Relaxed structures from a DFT study of the reaction H2O → OH* + H* (dissociative adsorption) on bare Si(100), with buckled dimers (p(2×2))

They can include metastable forms, forms that only their symmetry keeps from distorting, and reference structures, such as a clean host or a free molecule. Many lattices were held, and may come from another functional. Learned potentials proposed many of the starting structures, and made any amorphous part.

A slab (18 H, 1 O and 56 Si atoms), relaxed in r2SCAN+rVV10 with the first 32 atoms held:
75
Lattice="10.8715 0 0 0 10.8715 0 0 0 25" pbc="T T F"
H 0.814 0.797 6.007
H 6.227 0.815 6
H 1.92 1.904 6.007
H 7.338 1.927 6
H 3.515 3.532 6.007
H 8.969 3.509 6
H 4.622 4.638 6.007
H 10.08 4.62 6
H 6.25 6.233 6.007
H 0.791 6.251 6
H 7.356 7.339 6.007
H 1.903 7.362 6
H 3.533 8.945 6
H 8.951 8.968 6.007
H 4.644 10.056 6
H 10.057 10.074 6.007
Si 0 0 6.928
Si 5.436 0 6.928
Si 2.718 2.718 6.928
Si 8.154 2.718 6.928
Si 0 5.436 6.928
Si 5.436 5.436 6.928
Si 2.718 8.154 6.928
Si 8.154 8.154 6.928
Si 4.077 1.359 8.287
Si 9.513 1.359 8.287
Si 1.359 4.077 8.287
Si 6.795 4.077 8.287
Si 4.077 6.795 8.287
Si 9.513 6.795 8.287
Si 1.359 9.513 8.287
Si 6.795 9.513 8.287
Si 8.14 0.01 9.645
Si 5.481 2.667 9.639
Si 10.83 2.763 9.644
Si 2.706 5.446 9.644
Si 8.176 5.423 9.638
Si 0.037 8.109 9.643
Si 5.39 8.2 9.639
Si 2.724 10.87 9.646
Si 1.342 1.393 10.915
Si 4.092 4.042 10.893
Si 6.786 6.816 10.883
Si 9.526 9.492 10.909
Si 6.814 1.336 11.1
Si 9.498 4.098 11.101
Si 1.37 6.774 11.096
Si 4.054 9.54 11.091
Si 10.867 0.003 12.225
Si 5.456 5.424 12.174
Si 8.134 8.159 12.237
Si 2.708 2.737 12.252
Si 5.422 0.006 12.51
Si 8.154 2.721 12.499
Si 0.001 5.436 12.52
Si 2.712 8.16 12.485
Si 4.231 6.752 13.646
Si 6.638 4.073 13.741
Si 9.656 1.36 13.756
Si 4.079 1.521 13.77
Si 1.38 3.948 13.787
Si 9.503 6.948 13.765
Si 6.762 9.363 13.777
Si 1.212 9.521 13.75
Si 2.023 0.712 14.483
Si 7.442 6.125 14.475
Si 8.831 10.177 14.498
Si 3.362 4.838 14.69
Si 0.447 2.27 15.204
Si 4.995 3.175 15.219
Si 5.825 7.669 15.174
Si 10.416 8.616 15.199
O 3.135 5.592 16.479
H 3.726 6.38 16.518
H 3.502 4.944 17.109

A slab (18 H, 1 O and 56 Si atoms), relaxed in r2SCAN+rVV10 with the first 32 atoms held:
75
Lattice="10.8715 0 0 0 10.8715 0 0 0 25" pbc="T T F"
H 0.814 0.797 6.007
H 6.227 0.815 6
H 1.92 1.904 6.007
H 7.338 1.927 6
H 3.515 3.532 6.007
H 8.969 3.509 6
H 4.622 4.638 6.007
H 10.08 4.62 6
H 6.25 6.233 6.007
H 0.791 6.251 6
H 7.356 7.339 6.007
H 1.903 7.362 6
H 3.533 8.945 6
H 8.951 8.968 6.007
H 4.644 10.056 6
H 10.057 10.074 6.007
Si 0 0 6.928
Si 5.436 0 6.928
Si 2.718 2.718 6.928
Si 8.154 2.718 6.928
Si 0 5.436 6.928
Si 5.436 5.436 6.928
Si 2.718 8.154 6.928
Si 8.154 8.154 6.928
Si 4.077 1.359 8.287
Si 9.513 1.359 8.287
Si 1.359 4.077 8.287
Si 6.795 4.077 8.287
Si 4.077 6.795 8.287
Si 9.513 6.795 8.287
Si 1.359 9.513 8.287
Si 6.795 9.513 8.287
Si 8.142 0.012 9.642
Si 5.473 2.688 9.64
Si 10.834 2.759 9.639
Si 8.166 5.418 9.643
Si 2.702 5.454 9.645
Si 0.034 8.117 9.643
Si 5.401 8.182 9.643
Si 2.728 10.861 9.642
Si 1.345 1.381 10.906
Si 4.092 4.068 10.909
Si 6.771 6.787 10.916
Si 9.522 9.495 10.915
Si 6.816 1.355 11.08
Si 9.505 4.095 11.089
Si 1.365 6.782 11.093
Si 4.058 9.52 11.078
Si 10.867 0.008 12.235
Si 2.702 2.744 12.222
Si 8.16 8.123 12.224
Si 5.419 5.43 12.255
Si 8.17 2.711 12.491
Si 0 5.433 12.504
Si 2.713 8.162 12.49
Si 5.441 10.869 12.457
Si 4.047 1.448 13.709
Si 1.4 3.959 13.738
Si 6.738 4.135 13.735
Si 4.137 6.732 13.738
Si 9.485 6.918 13.744
Si 6.839 9.419 13.709
Si 9.672 1.379 13.774
Si 1.22 9.52 13.753
Si 1.986 0.716 14.486
Si 8.899 10.179 14.484
Si 4.886 3.279 14.883
Si 3.156 4.968 14.939
Si 7.663 5.959 14.861
Si 5.952 7.625 14.95
Si 0.454 2.32 15.196
Si 10.435 8.58 15.16
H 5.599 8.03 16.338
O 2.754 5.478 16.461
H 2.139 4.924 16.953

A slab (18 H, 1 O and 56 Si atoms), relaxed in r2SCAN+rVV10 with the first 32 atoms held:
75
Lattice="10.8715 0 0 0 10.8715 0 0 0 25" pbc="T T F"
H 0.814 0.797 6.007
H 6.227 0.815 6
H 1.92 1.904 6.007
H 7.338 1.927 6
H 3.515 3.532 6.007
H 8.969 3.509 6
H 4.622 4.638 6.007
H 10.08 4.62 6
H 6.25 6.233 6.007
H 0.791 6.251 6
H 7.356 7.339 6.007
H 1.903 7.362 6
H 3.533 8.945 6
H 8.951 8.968 6.007
H 4.644 10.056 6
H 10.057 10.074 6.007
Si 0 0 6.928
Si 5.436 0 6.928
Si 2.718 2.718 6.928
Si 8.154 2.718 6.928
Si 0 5.436 6.928
Si 5.436 5.436 6.928
Si 2.718 8.154 6.928
Si 8.154 8.154 6.928
Si 4.077 1.359 8.287
Si 9.513 1.359 8.287
Si 1.359 4.077 8.287
Si 6.795 4.077 8.287
Si 4.077 6.795 8.287
Si 9.513 6.795 8.287
Si 1.359 9.513 8.287
Si 6.795 9.513 8.287
Si 8.149 0.008 9.647
Si 5.484 2.673 9.641
Si 10.821 2.764 9.638
Si 8.165 5.422 9.644
Si 2.706 5.454 9.641
Si 0.044 8.11 9.644
Si 5.392 8.193 9.64
Si 2.728 10.86 9.642
Si 1.33 1.379 10.89
Si 4.099 4.065 10.888
Si 6.775 6.81 10.901
Si 9.543 9.496 10.914
Si 6.826 1.343 11.097
Si 9.489 4.094 11.101
Si 1.374 6.773 11.101
Si 4.057 9.526 11.091
Si 2.708 2.736 12.184
Si 5.443 5.425 12.23
Si 8.152 8.15 12.221
Si 0.015 10.87 12.238
Si 5.439 0 12.482
Si 8.167 2.71 12.522
Si 10.868 5.428 12.508
Si 2.715 8.152 12.505
Si 4.033 1.51 13.661
Si 6.804 9.374 13.743
Si 9.696 1.366 13.781
Si 1.353 3.909 13.752
Si 6.642 4.059 13.781
Si 4.223 6.788 13.75
Si 9.5 6.936 13.759
Si 1.221 9.528 13.756
Si 3.405 4.725 14.469
Si 7.441 6.128 14.519
Si 8.869 10.18 14.48
Si 2.122 0.615 14.693
Si 4.951 3.117 15.177
Si 5.866 7.73 15.197
Si 10.423 8.599 15.192
Si 0.478 2.268 15.257
O 2.905 0.104 16.427
H 3.439 10.165 16.351
H 3.512 0.816 16.71

A slab (18 H, 1 O and 56 Si atoms), relaxed in r2SCAN+rVV10 with the first 32 atoms held:
75
Lattice="10.8715 0 0 0 10.8715 0 0 0 25" pbc="T T F"
H 0.814 0.797 6.007
H 6.227 0.815 6
H 1.92 1.904 6.007
H 7.338 1.927 6
H 3.515 3.532 6.007
H 8.969 3.509 6
H 4.622 4.638 6.007
H 10.08 4.62 6
H 6.25 6.233 6.007
H 0.791 6.251 6
H 7.356 7.339 6.007
H 1.903 7.362 6
H 3.533 8.945 6
H 8.951 8.968 6.007
H 4.644 10.056 6
H 10.057 10.074 6.007
Si 0 0 6.928
Si 5.436 0 6.928
Si 2.718 2.718 6.928
Si 8.154 2.718 6.928
Si 0 5.436 6.928
Si 5.436 5.436 6.928
Si 2.718 8.154 6.928
Si 8.154 8.154 6.928
Si 4.077 1.359 8.287
Si 9.513 1.359 8.287
Si 1.359 4.077 8.287
Si 6.795 4.077 8.287
Si 4.077 6.795 8.287
Si 9.513 6.795 8.287
Si 1.359 9.513 8.287
Si 6.795 9.513 8.287
Si 8.116 0.04 9.644
Si 5.462 2.7 9.638
Si 10.856 2.733 9.643
Si 8.187 5.396 9.644
Si 2.677 5.477 9.64
Si 0.011 8.148 9.645
Si 5.42 8.166 9.645
Si 2.76 10.824 9.64
Si 1.375 1.333 10.892
Si 4.073 4.095 10.883
Si 6.806 6.777 10.912
Si 9.501 9.543 10.914
Si 6.783 1.375 11.101
Si 9.521 4.059 11.095
Si 1.342 6.819 11.091
Si 4.094 9.491 11.101
Si 10.866 0.021 12.244
Si 2.74 2.709 12.177
Si 5.419 5.439 12.238
Si 8.153 8.158 12.225
Si 5.437 -0.001 12.502
Si 8.155 2.716 12.517
Si 10.867 5.442 12.483
Si 2.708 8.158 12.512
Si 1.515 4.039 13.65
Si 3.917 1.351 13.744
Si 9.534 1.228 13.779
Si 6.785 4.223 13.763
Si 4.05 6.643 13.781
Si 9.364 6.799 13.751
Si 6.941 9.51 13.758
Si 1.36 9.676 13.765
Si 4.723 3.403 14.475
Si 6.122 7.451 14.498
Si 10.173 8.864 14.478
Si 0.641 2.124 14.685
Si 2.269 0.458 15.22
Si 3.112 4.951 15.18
Si 7.703 5.886 15.2
Si 8.602 10.425 15.202
O 0.392 2.881 16.471
H 0.996 3.657 16.525
H 0.721 2.23 17.117

A slab (18 H, 1 O and 56 Si atoms), relaxed in r2SCAN+rVV10 with the first 32 atoms held:
75
Lattice="10.8715 0 0 0 10.8715 0 0 0 25" pbc="T T F"
H 0.814 0.797 6.007
H 6.227 0.815 6
H 1.92 1.904 6.007
H 7.338 1.927 6
H 3.515 3.532 6.007
H 8.969 3.509 6
H 4.622 4.638 6.007
H 10.08 4.62 6
H 6.25 6.233 6.007
H 0.791 6.251 6
H 7.356 7.339 6.007
H 1.903 7.362 6
H 3.533 8.945 6
H 8.951 8.968 6.007
H 4.644 10.056 6
H 10.057 10.074 6.007
Si 0 0 6.928
Si 5.436 0 6.928
Si 2.718 2.718 6.928
Si 8.154 2.718 6.928
Si 0 5.436 6.928
Si 5.436 5.436 6.928
Si 2.718 8.154 6.928
Si 8.154 8.154 6.928
Si 4.077 1.359 8.287
Si 9.513 1.359 8.287
Si 1.359 4.077 8.287
Si 6.795 4.077 8.287
Si 4.077 6.795 8.287
Si 9.513 6.795 8.287
Si 1.359 9.513 8.287
Si 6.795 9.513 8.287
Si 8.144 0.009 9.647
Si 5.476 2.682 9.645
Si 10.827 2.763 9.639
Si 2.708 5.445 9.647
Si 8.173 5.416 9.639
Si 0.036 8.113 9.645
Si 5.394 8.195 9.635
Si 2.729 10.861 9.643
Si 1.336 1.381 10.895
Si 4.101 4.066 10.919
Si 6.779 6.809 10.88
Si 9.521 9.487 10.919
Si 6.818 1.349 11.092
Si 9.498 4.091 11.102
Si 1.37 6.773 11.093
Si 4.061 9.528 11.091
Si 0 0.004 12.226
Si 2.714 2.715 12.228
Si 5.472 5.43 12.222
Si 8.158 8.116 12.222
Si 5.432 0.011 12.488
Si 8.149 2.721 12.511
Si 10.869 5.442 12.512
Si 2.708 8.16 12.49
Si 4.18 6.752 13.717
Si 6.839 9.41 13.717
Si 9.667 1.365 13.759
Si 4.074 1.504 13.761
Si 1.352 3.921 13.759
Si 6.687 4.133 13.756
Si 9.461 6.908 13.757
Si 1.214 9.519 13.758
Si 2.018 0.703 14.504
Si 3.427 4.683 14.486
Si 8.909 10.161 14.487
Si 7.687 5.908 14.968
Si 5.981 7.609 14.973
Si 0.438 2.279 15.22
Si 5.027 3.158 15.17
Si 10.437 8.564 15.176
H 5.581 8.009 16.352
O 8.013 5.578 16.557
H 8.684 4.915 16.747

A slab (18 H, 1 O and 56 Si atoms), relaxed in r2SCAN+rVV10 with the first 32 atoms held:
75
Lattice="10.8715 0 0 0 10.8715 0 0 0 25" pbc="T T F"
H 0.814 0.797 6.007
H 6.227 0.815 6
H 1.92 1.904 6.007
H 7.338 1.927 6
H 3.515 3.532 6.007
H 8.969 3.509 6
H 4.622 4.638 6.007
H 10.08 4.62 6
H 6.25 6.233 6.007
H 0.791 6.251 6
H 7.356 7.339 6.007
H 1.903 7.362 6
H 3.533 8.945 6
H 8.951 8.968 6.007
H 4.644 10.056 6
H 10.057 10.074 6.007
Si 0 0 6.928
Si 5.436 0 6.928
Si 2.718 2.718 6.928
Si 8.154 2.718 6.928
Si 0 5.436 6.928
Si 5.436 5.436 6.928
Si 2.718 8.154 6.928
Si 8.154 8.154 6.928
Si 4.077 1.359 8.287
Si 9.513 1.359 8.287
Si 1.359 4.077 8.287
Si 6.795 4.077 8.287
Si 4.077 6.795 8.287
Si 9.513 6.795 8.287
Si 1.359 9.513 8.287
Si 6.795 9.513 8.287
Si 8.144 0.007 9.645
Si 5.477 2.68 9.643
Si 10.829 2.763 9.641
Si 2.706 5.446 9.646
Si 8.173 5.417 9.639
Si 0.035 8.112 9.645
Si 5.394 8.198 9.635
Si 2.727 10.864 9.645
Si 1.338 1.385 10.904
Si 4.098 4.063 10.913
Si 6.782 6.815 10.88
Si 9.521 9.486 10.919
Si 6.819 1.345 11.088
Si 9.5 4.092 11.102
Si 1.368 6.771 11.091
Si 4.059 9.53 11.091
Si -0.001 0.002 12.227
Si 2.719 2.719 12.241
Si 5.467 5.433 12.206
Si 8.162 8.117 12.23
Si 5.433 0.011 12.489
Si 8.151 2.716 12.504
Si 10.87 5.441 12.515
Si 2.705 8.158 12.485
Si 6.681 4.131 13.728
Si 4.177 6.749 13.705
Si 6.832 9.407 13.722
Si 9.665 1.364 13.759
Si 4.087 1.506 13.769
Si 1.347 3.925 13.775
Si 9.47 6.91 13.765
Si 1.215 9.519 13.753
Si 2.027 0.703 14.494
Si 3.425 4.684 14.484
Si 8.904 10.158 14.484
Si 7.705 5.88 14.94
Si 5.986 7.589 14.959
Si 0.445 2.264 15.217
Si 5.041 3.166 15.176
Si 10.44 8.57 15.181
H 5.579 7.981 16.34
O 8.186 5.453 16.467
H 7.621 4.831 16.935

A slab (18 H, 1 O and 56 Si atoms), relaxed in r2SCAN+rVV10 with the first 32 atoms held:
75
Lattice="10.8715 0 0 0 10.8715 0 0 0 25" pbc="T T F"
H 0.814 0.797 6.007
H 6.227 0.815 6
H 1.92 1.904 6.007
H 7.338 1.927 6
H 3.515 3.532 6.007
H 8.969 3.509 6
H 4.622 4.638 6.007
H 10.08 4.62 6
H 6.25 6.233 6.007
H 0.791 6.251 6
H 7.356 7.339 6.007
H 1.903 7.362 6
H 3.533 8.945 6
H 8.951 8.968 6.007
H 4.644 10.056 6
H 10.057 10.074 6.007
Si 0 0 6.928
Si 5.436 0 6.928
Si 2.718 2.718 6.928
Si 8.154 2.718 6.928
Si 0 5.436 6.928
Si 5.436 5.436 6.928
Si 2.718 8.154 6.928
Si 8.154 8.154 6.928
Si 4.077 1.359 8.287
Si 9.513 1.359 8.287
Si 1.359 4.077 8.287
Si 6.795 4.077 8.287
Si 4.077 6.795 8.287
Si 9.513 6.795 8.287
Si 1.359 9.513 8.287
Si 6.795 9.513 8.287
Si 8.145 0.009 9.645
Si 5.478 2.677 9.636
Si 10.836 2.758 9.645
Si 8.165 5.425 9.646
Si 2.698 5.456 9.638
Si 0.045 8.109 9.639
Si 5.396 8.188 9.644
Si 2.728 10.861 9.646
Si 1.351 1.383 10.917
Si 4.092 4.064 10.881
Si 6.772 6.804 10.917
Si 9.537 9.489 10.901
Si 6.812 1.345 11.089
Si 9.503 4.101 11.092
Si 1.372 6.781 11.103
Si 4.052 9.52 11.09
Si 2.708 2.761 12.219
Si 5.397 5.446 12.223
Si 8.156 8.153 12.232
Si 0.002 10.868 12.232
Si 8.162 2.719 12.487
Si 0 5.435 12.515
Si 2.72 8.151 12.513
Si 5.437 10.863 12.48
Si 4.032 1.464 13.71
Si 6.689 4.122 13.72
Si 9.656 1.361 13.756
Si 1.408 3.967 13.754
Si 4.188 6.746 13.755
Si 9.519 6.951 13.771
Si 6.791 9.37 13.754
Si 1.204 9.502 13.77
Si 1.965 0.708 14.479
Si 7.44 6.194 14.484
Si 8.848 10.176 14.49
Si 3.173 4.981 14.944
Si 4.866 3.281 14.989
Si 0.441 2.308 15.17
Si 5.839 7.723 15.176
Si 10.419 8.606 15.221
H 2.822 5.33 16.352
O 5.212 2.917 16.565
H 5.829 2.201 16.741

A slab (18 H, 1 O and 56 Si atoms), relaxed in r2SCAN+rVV10 with the first 32 atoms held:
75
Lattice="10.8715 0 0 0 10.8715 0 0 0 25" pbc="T T F"
H 0.814 0.798 6.007
H 6.227 0.815 6
H 1.92 1.904 6.007
H 7.338 1.927 6
H 3.515 3.532 6.007
H 8.969 3.509 6
H 4.622 4.638 6.007
H 10.08 4.62 6
H 6.25 6.233 6.007
H 0.791 6.251 6
H 7.356 7.339 6.007
H 1.903 7.362 6
H 3.533 8.945 6
H 8.951 8.968 6.007
H 4.644 10.056 6
H 10.057 10.074 6.007
Si 0 0 6.928
Si 5.436 0 6.928
Si 2.718 2.718 6.928
Si 8.154 2.718 6.928
Si 0 5.436 6.928
Si 5.436 5.436 6.928
Si 2.718 8.154 6.928
Si 8.154 8.154 6.928
Si 4.077 1.359 8.287
Si 9.513 1.359 8.287
Si 1.359 4.077 8.287
Si 6.795 4.077 8.287
Si 4.077 6.795 8.287
Si 9.513 6.795 8.287
Si 1.359 9.513 8.287
Si 6.795 9.513 8.287
Si 8.146 0.009 9.645
Si 5.478 2.676 9.636
Si 10.837 2.758 9.643
Si 8.166 5.425 9.644
Si 2.699 5.455 9.639
Si 0.045 8.11 9.64
Si 5.396 8.188 9.643
Si 2.729 10.86 9.644
Si 1.35 1.381 10.915
Si 4.092 4.063 10.882
Si 6.774 6.804 10.915
Si 9.538 9.49 10.903
Si 6.812 1.343 11.09
Si 9.502 4.098 11.089
Si 1.373 6.781 11.102
Si 4.053 9.522 11.089
Si 0.001 0.001 12.235
Si 2.705 2.758 12.218
Si 5.397 5.448 12.22
Si 8.154 8.155 12.232
Si 8.163 2.716 12.486
Si 10.87 5.434 12.509
Si 2.719 8.155 12.51
Si 5.438 10.861 12.483
Si 4.023 1.457 13.707
Si 6.685 4.117 13.714
Si 9.656 1.364 13.76
Si 1.4 3.963 13.751
Si 4.188 6.751 13.75
Si 9.518 6.948 13.765
Si 6.793 9.371 13.758
Si 1.203 9.504 13.771
Si 1.955 0.711 14.487
Si 7.441 6.187 14.473
Si 8.847 10.181 14.497
Si 3.174 4.979 14.925
Si 4.863 3.263 14.97
Si 0.431 2.317 15.184
Si 5.844 7.714 15.172
Si 10.416 8.603 15.217
H 2.833 5.324 16.339
O 5.257 2.72 16.485
H 5.427 3.384 17.16
